DFT results

amorphous SiOCN with 11% H (modelled as Si40O40N18C10H14), one HCl molecule, at one cell's lowest site, centred 3.17 Å from the nearest atom of the undisturbed glass, closest contact H to N 1.87 Å by r2SCAN on r2SCAN+rVV10 geometries (remark: not checked against measurements; the glass is a bond-switching model; for the intact gas, which may also react with the glass) → insertion energy (from the gas phase, negative when bound) -0.33 eV